First-principles data

When Zr on La's site next to interstitial H in hexagonal La2O3 (P-3m1) (charge +2, on the O site with 4 La at 2.37 to 2.45 Å) is calculated with r²SCAN (remark: such values missed their lab check, which had only other elements), the initial-state La 3d core-level shift ΔE$_B$ with respect to the perfect crystal for the atom at 2.8 Å from the defect centre is 0.38 eV, the La 3d binding energy shift from the defect-free crystal in the initial-state approximation, for one atom 3.2 Å from the defect centre (lower value of 2 site types at this distance) is 0.26 eV, the initial-state La 3d core-level shift (CLS, binding-energy scale) from pristine bulk for one atom in the shell 3.2 Å from the defect center, higher in value of the shell's 2 site classes is 0.52 eV, the initial-state La 3d core-level shift ΔE$_B$ with respect to the perfect crystal for the atom at 3.5 Å from the defect centre is 0.21 eV, the initial-state La 3d core-level shift ΔE$_B$ with respect to the perfect crystal for the atom at 3.8 Å from the defect centre is 0.22 eV and the initial-state La 3d core-level shift ΔE$_B$ with respect to the perfect crystal for the atom at 4.9 Å from the defect centre is 0.39 eV.